We ran r2SCAN meta-GGA on an O atom (bonded to 1 In, 1 Ga and 2 Zn; 3.64 Å from the defect) at an O vacancy holding one H (charge +1; as H on metal; the missing O was bonded to 1 In, 1 Ga and 2 Zn; nearest metals Ga at 2.0 Å, Zn at 2.2 Å, Zn at 2.4 Å, In at 3.0 Å and Ga at 3.1 Å) in amorphous form of InGaZnO4 (remark: such values missed their lab check; a learned potential made the glass) and found that its C_Q(¹⁷O) is 3.13 MHz and its EFG asymmetry parameter η is 0.11.